DFT results

Q: What does DFT-HSE06 give for HfCu2SeS2 (C2/m)?
A: The theoretical least direct gap is 1.80 eV, the theoretical band gap with spin-orbit coupling is 1.48 eV and the theoretical least direct gap with spin-orbit coupling is 1.76 eV.

Q: What does r2SCAN+rVV10 give for C17H18O3S (P-1)?
A: The field gradient Vzz (S) is -19.0 ×10²¹ V/m², the field gradient's asymmetry (S) is 0.28, the quadrupole coupling size (S) is 31.8 MHz and the highest NQR line (S) is 16.1 MHz.

Q: What does DFT-r2SCAN give for Sn4Ga2Sr3 (C2/m)?
A: The shear modulus is 22.5 GPa, the Young's modulus is 56.9 GPa, the Poisson ratio is 0.26, the density is 5.46 g/cm³, the hydrostatic bulk modulus is 39.2 GPa and the universal anisotropy index is 0.88.

Task: estimate the DFT-r2SCAN result for Fe4As3 (C2/m).
Answer: theoretical band gap 0.0 eV